r2SCAN on r2SCAN+rVV10 geometries run on bare, unpassivated NiSi(010) (space group No. 62, Pnma setting, b shortest), C atom (bonded to H and 2 C, and to Ni of the surface; one of 2 alike) of intact adsorbed CoCp(CO)2, surface coverage 0.89 nm⁻² (remark: the thin slab distorts; the surface is metastable, as it has a lower form; partly dissociated, with a bond stretched by over 18%) finished: C Bader charge (ground state) = -0.14 e
r2SCAN+rVV10//rev-vdW-DF2 run on SiH3SiHSiH3 adsorbed on Si-terminated tetragonal MoSi2(112) precovered with 3.6 (Cp) per nm², supercell area of 1.65 nm² (remark: the same calculation in rev-vdW-DF2 missed its lab check on clean surfaces; the layer rearranges into a higher form than its reference, and a lower one may exist; the search may have missed a lower arrangement of the layer; the clean surface's cell may differ in width) finished: change in adsorption energy relative to the clean surface (positive = weaker binding) = 1.39 eV
hybrid DFT (HSE06) run on beta-silicon nitride, Pb_Si defect, charge -1, spin 1/2, about Cs symmetry, nucleus: N with 2 Si at 1.66 Å and 1 Pb at 2.12 Å, 2.12 Å from the atom with the most spin (remark: this charge is never the stable one) finished: isotropic hyperfine parameter A_iso of ¹⁴N = 54.1 MHz, axial part b of the ¹⁴N hyperfine interaction (A∥ = a_iso + 2b) = 5.61 MHz, e²Qq/h (¹⁴N) = -2.10 MHz, η_EFG = 0.08, Voronoi spin population of the atom = 0.113 electrons, s-projected spin magnetization within the atom's PAW sphere = 0.018 electrons
DFT (r2SCAN) run on copper [Fm-3m, cubic], ordered alloy with Te substituting for 1 of 16 Cu atoms, neutral Cu15Te cell with Im-3m symmetry, [110] tension, lateral contraction and shears free to relax finished: energy relative to the unstrained structure at 1% tensile strain = 0.4 meV atom⁻¹, energy relative to the unstrained structure at 2.5% tensile strain = 2.4 meV atom⁻¹, energy relative to the unstrained structure at 5% tensile strain = 7.8 meV atom⁻¹, energy relative to the unstrained structure at 6.2% tensile strain = 11.0 meV atom⁻¹, energy relative to the unstrained structure at 7.5% tensile strain = 14.3 meV atom⁻¹, energy relative to the unstrained structure at 8.8% tensile strain = 17.5 meV atom⁻¹
HSE06 on r2SCAN geometries run on amorphous In-Ga-Zn oxide (In:Ga:Zn = 3:2:1), O atom (bonded to 2 In and 1 Ga; to 2 In and 2 Ga without the defect; 3.08 Å from the defect) at an O vacancy holding one H (charge -1; as H on metal; the missing O was bonded to 1 In, 2 Ga and 1 Zn; nearest metals Ga at 1.8 Å, In at 1.9 Å, Ga at 2.3 Å, Zn at 2.3 Å and Ga at 3.5 Å) (remark: such values missed their lab check; a learned potential made the glass; metals trap two of the electrons, and in HSE06 such forms are almost never as stable as charge +1) finished: ¹⁷O NMR quadrupolar coupling parameter C_Q = 1.73 MHz
RPBE//r2SCAN+rVV10 run on HfF4 (-111) surface, reaction Hf(hfac)2* + F* + Hhfac(g) → Hf(hfac)3* + HF(g) at a top Hf atom (originally bonded to 6 F), 1.78 nm² supercell (remark: not checked against measurements; a state may be metastable) finished: reaction energy of the ligand's uptake = 2.36 eV
r2SCAN on HSE06 geometries run on monoclinic zirconia, Mg_Zr-Ta_Zr, q = -2, S = 1/2, approximately C1 symmetry finished: net spin magnetization summed over all Mg sites = 0.00 electrons, net spin magnetization summed over all O sites = 0.24 electrons, net spin magnetization summed over all Ta sites = 0.57 electrons, net spin magnetization summed over all Zr sites = 0.18 electrons
DFT (r2SCAN) run on zincblende indium phosphide [F-43m, cubic], V_P-H_i, charge +2, C3v symmetry, local vibrational mode: the 2nd highest of 2, a bend or wag of H across its bond to In, 2-fold degenerate finished: proportion of the vibrational mode's kinetic energy localised on the hydrogen of the defect = 0.91
r2SCAN+rVV10 with HSE06 band edges run on clausthalite (lead selenide), B_Pb defect, Δμ_i = 0 for all elements, relative to the elemental phases (remark: not checked against measurements) finished: ΔH_f (E_F = E_VBM + E_g/2) = 2.44 eV, ground-state defect charge for E_F − E_V = E_g/2 = 1 e
r2SCAN+rVV10 on rev-vdW-DF2 geometries run on pristine AlN(10-10), ordered monolayer of the sulfonic acid C4H10O3S (R-SO3H → RSO3* + H*, R = butyl, H* on a surface anion) (remark: not checked against measurements; a small difference, which magnifies errors) finished: differential reaction energy per molecule from 2.59 to 3.24 molecules/nm² (negative = favorable) = -5.9 eV, differential reaction energy per molecule from 3.24 to 4.32 molecules/nm² (negative = favorable) = -2.8 eV
RPBE on rescaled r2SCAN geometries run on dimolybdenum carbide [Pbcn, orthorhombic], one O atom captured by the C monovacancy, O coordination: 6 Mo, incl. E_f(V_C) vs. elemental C, O source: H2O, H2 released (remark: not checked against measurements) finished: energy of solution ΔE_sol (ZPE not included) = 2.21 eV, energy of dissolution (r2SCAN ZPVE included) = 1.98 eV
RPBE run on Bi diffusion along the coincidence interface of Cu(111) with Ru(0001), matched at 13:12 surface cells, rotated by 16.1°, Ru strained by -2.7% and -2.7% (remark: the same calculation in r2SCAN missed its lab check; an idealized interface) finished: energy of Bi in the substitutional position above its ground-state configuration there = 0.00 eV, energy difference between the substitutional Bi–vacancy pair on Cu sites and the most stable state of Bi there = 0.20 eV
HSE06+rVV10 on r2SCAN+rVV10 geometries run on one Mg adatom on free-standing monolayer 1T-PtSe2 with one Pt vacancy, as adsorbed, incident from above, supercell with 47 atoms in the sheet (remark: the spin state depends on the k-mesh) finished: ε_HOMO relative to E_vac on the atom's side = -4.78 eV, lowest unoccupied eigenvalue aligned to the electrostatic vacuum potential on the atom's side = -4.14 eV
harmonic transition-state theory on optB88-vdW//rev-vdW-DF2 run on dissociation of adsorbed SiCl4 into SiCl3* and Cl* on Si-terminated NiSi2(111) bearing 3.5 CH3 per nm², supercell area of 1.15 nm² (remark: the same calculation in rev-vdW-DF2 missed its lab check on clean surfaces' barriers; the saddle is mainly another motion than the bond's breaking) finished: lg(k_fwd/s⁻¹) at 200 °C = 3.0, lg(k_fwd/s⁻¹) at 300 °C = 4.6, lg(k_fwd/s⁻¹) at 400 °C = 5.8, 300 °C reverse rate constant per site at unit coverages, log10(k/s⁻¹) = -3.2, log10(reaction probability per collision from the gas) at 300 °C, site blocking by the layer ignored = -6.2
G0W0 from r2SCAN + r2SCAN+rVV10 relaxation energies run on arsenic triselenide [C2/m, monoclinic], Ta_i defect (remark: a lower state may be missing; the guest may have taken a host atom's site; spin-orbit coupling matters here, and is left out; less sure for a partly filled d or f shell; a charge may not be stable; not converged with the cell's size; not checked against measurements) finished: transition level (4+/3+) above E_v = 0.01 eV
DFT (r2SCAN) run on amorphous In-Ga oxide (In:Ga = 1:5), O atom (bonded to 3 Ga; 3.74 Å from the defect) at an O vacancy holding two H (charge +2; as one H on metal and a hydroxyl; the missing O was bonded to 1 In and 2 Ga; nearest metals Ga at 1.8 Å, Ga at 1.9 Å, In at 2.5 Å, Ga at 3.2 Å and Ga at 3.6 Å) (remark: not checked against measurements; a learned potential made the glass; without the cell's charged background, about 0.2 eV higher per unit of positive charge; with the core hole its sign may differ) finished: initial-state chemical shift of the O 1s binding energy from its mean in the defect-free film = -0.65 eV, initial-state O 1s core-level binding energy shift relative to the same atom in the defect-free structure = 0.09 eV